{"formula": "rock salt Al0.75Sc0.25N with Hf on 8.33% of the cation sites and C on 8.33% of the anion sites", "case": "stress-free, one quasi-random Al32Sc12Hf4C4N44 cell", "xc": "r2SCAN+rVV10", "effective coordination number of Al": 5.8, "average bond length l_av of Al [Å]": 2.076, "effective coordination number of Sc": 5.9, "average bond length l_av of Sc [Å]": 2.176, "effective coordination number of Hf": 5.9, "average bond length l_av of Hf [Å]": 2.172}